* amorphous Si$_{3}$N$_{4}$ with surface densities of 4.3 NH$_{2}$ and 4.3 NH per nm², (dimethylamino)dimethyl(3,3,3-trifluoropropyl)silane adsorbed, simulation cell cross-section 1.16 nm²: transition-state theory on HSE06-D3(BJ)//r2SCAN+rVV10 (remark: not checked against measurements; one patch of a glass that a learned potential made; the slab has a lower form) activation energy for molecular desorption from the Arrhenius equation at 250 °C 0.79 eV, log10 of the first-order rate constant for molecular desorption in s⁻¹ at 150 °C 9.3, log10 of the first-order rate constant for molecular desorption in s⁻¹ at 250 °C 11.1, log10 of the first-order rate constant for molecular desorption in s⁻¹ at 350 °C 12.3
* clean W(110), Mo(CO)6 adsorbed on a full inhibitor layer of 1,3-dimethylimidazol-2-ylidene (bound by IMe → C5H7N2* + ½ H2; 3.4 per nm²), simulation cell cross-section 1.48 nm²: transition-state theory on r2SCAN+rVV10 (remark: not checked against measurements; with estimated vibrations) activation energy for molecular desorption from the Arrhenius equation at 250 °C 0.43 eV, log₁₀ of the Arrhenius prefactor for desorption of the intact molecule, in s⁻¹, at 250 °C 16.4, log10 of the first-order rate constant for molecular desorption in s⁻¹ at 150 °C 11.2, log10 of the first-order rate constant for molecular desorption in s⁻¹ at 250 °C 12.2, log10 of the first-order rate constant for molecular desorption in s⁻¹ at 350 °C 12.9